Computed values

YLaGeSe (space group R3m) by HSE06 hybrid DFT (remark: doubtful: it includes the strain energy of another functional's geometry) -> energy of formation -1.6 eV per atom
CdZn8Se9 (space group Cm), middle pair by r2SCAN+rVV10 -> interaction energy of the pair (negative for attraction) -0.058 eV